Simulation summary

rev-vdW-DF2 predicts that Rh(211): cyclo[CCCH2CH2CCHCH2CH]* → cyclo[CCCH2CH2CCCH2CH]* + H* (remark: this method missed its lab check) has an activation barrier from the adsorbed reactant of 0.28 eV.
DD-PBE0 on HSE06 geometries gives Pt on Si's site next to interstitial C in diamond cubic Si [Fd-3m] (charge +1, spin 1/2, about Cs symmetry, nucleus: Si with 4 Si at 2.34 to 2.36 Å, 3.19 Å from the atom with the most spin, mean of 2 alike) a net spin on the atom (in its Voronoi cell) of 0.035 electrons.
ωB97M-V//ωB97X-D3(BJ) predicts that the gas-phase dissociation SFBr⁻ → SF⁻ + Br (remark: not checked against measurements) has a dissociation energy at 0 K of 1.87 eV.
ωB97M-V//ωB97X-D3(BJ) gives the gas-phase dissociative electron attachment e⁻ + SiH2(NCMe) → SiH(NCMe)⁻ + H (NCMe: acetonitrile) (remark: not checked against measurements) a thermochemical threshold energy at 0 K of 2.03 eV.
B2GP-PLYP-D3(BJ)//ωB97X-D3(BJ) predicts that the gas-phase dissociative ionization e⁻ + Bi(vinyl)2 → Bi(vinyl) + C2H3⁺ + 2 e⁻ (remark: not checked against measurements) has a thermochemical threshold energy at 0 K of 10.77 eV.
transition-state theory on ωB97M-V//PBE0-D3(BJ) predicts that the gas-phase reaction Y(nPr)3 → YH(nPr)2 + propene (remark: not checked against measurements; the saddle lies below the separated products) has a log10 of the high-pressure rate constant in s⁻¹ (200 °C) of 5.9, a log10 of the high-pressure rate constant in s⁻¹ (300 °C) of 7.2 and a log10 of the high-pressure rate constant in s⁻¹ (400 °C) of 8.2.
CCSD(T)//PBE0-D3(BJ) predicts that the gas-phase reaction [Cu(OEt)]2 → 2 Cu(OEt) (remark: not checked against measurements) has a dissociation enthalpy at 298 K of 251.5 kJ/mol.
r2SCAN-D4/SMD//B3LYP-D4 gives the aqueous cleavage of the Ge-Si bond of GeH2(OH)-SiH3 (a cluster model of SiGe) by F⁻ (3 further explicit waters, etchant at 1 mol/L, associative path) (remark: this method missed its lab check; no saddle was found, so a constrained structure stands in for it; in ωB97M-V/SMD it lies below a neighboring minimum, so is no barrier from that side) a Gibbs energy of the third transition state relative to the separated reactants (Ge-O forms, 25 °C) of 126.2 kJ/mol.
HSE06 hybrid DFT gives a vacancy on the indium sublattice in zinc-blende indium phosphide (charge -2, spin 1/2, about C3v symmetry, nucleus: P with 3 In at 2.51 to 2.53 Å, 4.0 Å from the atom with the most spin, mean of 3 alike) (remark: the isotropic part lacks core polarization) a principal ³¹P hyperfine value (smallest in size) of 36.0 MHz, a principal ³¹P hyperfine value (middle in size) of 36.3 MHz and a principal ³¹P hyperfine value (largest in size) of 51.4 MHz.
harmonic transition-state theory on optB88-vdW//rev-vdW-DF2 gives SiF3(ads) → SiF2(ads) + F(ads) on Si-terminated Mo3Si(110) (remark: the same calculation in rev-vdW-DF2 missed its lab check on barriers) a log10 of the forward rate constant in s⁻¹ (200 °C) of 7.6, a log10 of the forward rate constant in s⁻¹ (300 °C) of 8.4, a log10 of the forward rate constant in s⁻¹ (400 °C) of 9.1 and a log10 of the backward rate constant in s⁻¹ (300 °C, per site at unit coverages) of 11.6.
harmonic transition-state theory on RPBE//rev-vdW-DF2 predicts that the surface reaction SiH2SiH2(ad) → 2 SiH2(ad) on the Si-terminated (011) face of IrSi (lattice constants b < a < c) has a log10 of the backward rate constant in s⁻¹ (300 °C, per site at unit coverages) of 2.0.
transition-state theory on rev-vdW-DF2//r2SCAN+rVV10 predicts that the reaction Al-O-H* + HfCl4 → Al-O-HfCl3* + HCl (next cycle's ligand exchange; following O-H* + AlMe3 → O-AlMe2* + CH4 and then O-AlMe2* + H2O → O-AlMe(OH)* + CH4 and then O-AlMe(OH)* + H2O → O-Al(OH)2* + CH4; the grafted Al is bonded to one O and one OH of the surface) on α-cristobalite SiO2(101) terminated by 4.9 non-geminal single silanol groups per nm² (in-plane supercell area 1.63 nm²) (remark: r2SCAN+rVV10 missed its lab check on barriers; the products lie above the transition state) has a log10 of the rate constant of crossing the barrier in s⁻¹ (from the adsorbed state, 100 °C) of 0.9, a log10 of the rate constant of crossing the barrier in s⁻¹ (from the adsorbed state, 200 °C) of 3.5, a log10 of the rate constant of crossing the barrier in s⁻¹ (from the adsorbed state, 300 °C) of 5.3 and a log10 of the rate constant of crossing the barrier in s⁻¹ (from the adsorbed state, 400 °C) of 6.5.
RPBE//r2SCAN+rVV10 gives the reaction SiH2(g) + H* → SiH3* (insertion in a surface bond) at a surface Si atom on H-covered Si0.75Ge0.25(001)-2×1, strained to the lattice of Si (−1.0%) (2.36 nm² cell) (remark: not checked against measurements; a structure isn't fully relaxed; one random arrangement of the alloy) a reaction energy (from the separated reactants to the product) of -2.48 eV.
r2SCAN meta-GGA gives Cl replacing Al at the (101)[010] STGB in θ-CuAl2 (area per solute atom of 0.92 nm²) (remark: not checked against measurements; a lower structure of the clean boundary exists) a Rice-Wang change in the work of separation per solute atom (negative if embrittling) (solute at its most stable site on either fracture surface) of -1.63 eV, a change in the work of separation per area (solute at its most stable site on either fracture surface) of -0.28 J/m² and a free-surface segregation energy from a substitutional site in bulk CuAl2 (negative if bound) (solute at its most stable site on either fracture surface) of -2.76 eV.
PBE0-D3(BJ)/SMD//B3LYP-D4 gives the Al(OH)2(H2O)-NHAl(OH)2(H2O) + 2 HF reaction (aqueous, Al-N cleavage, AlN cluster model) (1 M pre-complexed etchant, +3 explicit H2O, new metal-ligand bond forms first) (remark: this method missed its lab check; no saddle was found, so a constrained structure stands in for it; includes the metal's uptake of water; the metal may hold too few waters; forms with a further bridge, which can be much lower, were left out) a Gibbs energy of the third transition state relative to the separated reactants (Al-N breaks, 25 °C) of -31.1 kJ/mol.
r2SCAN-D4//ωB97X-D3(BJ) predicts that the gas-phase dissociation SiCl3(NMe2) → SiCl2(NMe2) + Cl (remark: not checked against measurements) has a bond dissociation energy at 0 K of 4.58 eV.
r2SCAN on HSE06 geometries predicts that N on O's site next to interstitial Zn in wurtzite ZnO [P63mc] (charge +2, spin 1/2, about C1 symmetry, nucleus: Zn with 3 O at 1.85 to 2.20 Å, 1 N at 1.97 Å and 2 Zn at 2.48 to 2.67 Å, 1.97 Å from the atom with the most spin) (remark: the isotropic part lacks core polarization) has an isotropic ⁶⁷Zn hyperfine coupling a of -21.0 MHz and an axial ⁶⁷Zn hyperfine coupling b (A∥ = a + 2b) of -1.99 MHz.
CCSD(T)//ωB97X-D3(BJ) gives the electron-induced heterolytic cleavage BF(OH) → B(OH)⁺ + F⁻ in the gas phase (remark: not checked against measurements) a thermochemical threshold energy at 0 K of 11.39 eV.
LDA on r2SCAN+rVV10 geometries gives the 180° DW on (10-10) in wurtzite-type Al0.833Sc0.083Y0.083N (IDB*-type inversion domain wall (zigzag), one random occupation of a 216-site cell) (remark: not checked against measurements) a wall energy of 197 mJ/m² and a mean barrier for the wall to move one step, held flat of 467 mJ/m².
scalar-relativistic r2SCAN gives an isolated Zr⁰–Pt⁰ atom pair (lowest electronic state found, interaction energy divided by the bare nuclear Coulomb repulsion) (remark: not checked against measurements; r2SCAN's free Zr atom has a configuration that isn't the lowest in CCSD(T); lacks spin-orbit coupling, which matters here) a screening function (1.1 Å apart) of 0.00355, a screening function (1.2 Å apart) of 0.00236, a screening function (1.3 Å apart) of 0.00155, a screening function (1.4 Å apart) of 0.000975, a screening function (1.5 Å apart) of 0.000569 and a screening function (1.6 Å apart) of 0.000286.
r2SCAN meta-GGA predicts that the fcc Ir Σ3(111)[1-10] symmetric tilt GB (coherent twin) with B solute (interstitial site, solute coverage 1.3 atoms/nm²) (remark: the solute's site lies off the boundary plane) has a shortest B-Ir distance of 2.05 Å, a Bader charge of the B solute of 0.39 e and an expansion normal to the boundary, relative to the clean one of 0.06 Å.
r2SCAN with HSE06 band edges + a hydrogenic model with r2SCAN's band mass gives an aluminum interstitial in cubic perovskite strontium titanate (best-case growth conditions for incorporation, μ_Al = -0.56 eV with the elemental standard state as zero) (remark: a lower state may be missing; not checked against measurements) a formation energy with Fermi level at valence band top (charge +2) of -2.39 eV, a formation energy with Fermi level at valence band top (charge +1) of 0.94 eV and a formation energy with Fermi level at valence band top (charge 0) of 4.27 eV.
LAK on r2SCAN geometries gives an In atom (neighbours O at 2.08, 2.11, 2.17, 2.23, 2.39 and 2.54 Å; nearest metal In at 3.22 Å; 6.06 Å from the defect) at an O vacancy (charge +1; the missing O was bonded to 3 In and 2 Zn; nearest metals In at 2.4 Å, Zn at 2.4 Å, In at 2.5 Å, Zn at 2.5 Å and In at 2.6 Å) in amorphous In-Ga-Zn oxide (In:Ga:Zn = 4:1:1) (remark: not checked against measurements; a learned potential made the glass; it may ionize in a larger cell; the isotropic part lacks core polarization; this form is never the stable one in HSE06) an isotropic ¹¹⁵In hyperfine coupling of 92.0 MHz, a principal ¹¹⁵In hyperfine value (smallest in size) of 91.0 MHz, a principal ¹¹⁵In hyperfine value (middle in size) of 91.0 MHz and a principal ¹¹⁵In hyperfine value (largest in size) of 96.0 MHz.
HISS + transition-state theory with a kT/h prefactor gives an N dangling bond (backed by two Si) near the interface of Si3N4 on the polar faces of Al0.25Ga0.75N (2.7 Å into the amorphous Si3N4 from interface 1, the metal face, (0001), of Al0.25Ga0.75N against Si3N4, total charge 0, reaction: N• + H2 → N-H + H) (remark: one path at one site in one model; the dangling bond's spin starts on another atom; the released atom ends up bonded, not free; more than one step, with one saddle converged; not checked against measurements) a log10 of the zero-point-corrected forward rate per second (at 125 °C) of 9.6, a log10 of the zero-point-corrected forward rate per second (at 400 °C) of 11.2, a log10 of the zero-point-corrected reverse rate per second (at 125 °C) of -11.7 and a log10 of the zero-point-corrected reverse rate per second (at 400 °C) of -1.4.